When the etch step (*Si)SiBr3 → *SiBr + SiBr2(g) (SiBr2 leaving) on (111) surface of silicon with one H atop every top-layer Si atom (surface unit cell of 1.15 nm²) is calculated with r²SCAN+rVV10, the Si-Br separation at the saddle point (bond formed in the reaction) is 2.54 Å, the Si-Br separation at the saddle point (bond broken in the reaction) is 2.47 Å, the Si···Si separation in the transition state, a bond that is broken is 2.75 Å and the lower limit of the imaginary vibrational frequency at the transition state is 109 1/cm.